DFT results

Q: What does transition-state theory on ωB97M-V//r2SCAN+rVV10 give for tricarbonyl(trimethylenemethane)ruthenium adsorbed on a full inhibitor layer of aniline (bound by aniline + OH* → C6H6N* + H2O; 2.3 per nm²) on m-ZrO$_{2}$(-111) hydroxylated with 4.5 bridging OH nm⁻² (at a gas pressure of 10 Pa, in a 1.33 nm² simulation cell) (remark: not checked against measurements; with estimated vibrations)?
A: The log10 of the equilibrium fractional coverage by the intact molecule, ignoring reactions (250 °C) is -4.6.

Task: estimate the DFT-r2SCAN result for an O atom (bonded to 2 In and 1 Zn at 1.89 to 2.11 Å) in InGaZnO$_{4}$ in a low-density amorphous state at 5.53 g/cm³ (sample 8, generated by quenching, no defect introduced) (remark: such values missed their lab check; a learned potential made the glass).
Answer: quadrupole coupling C_Q of ¹⁷O 4.11 MHz and field-gradient asymmetry η 0.84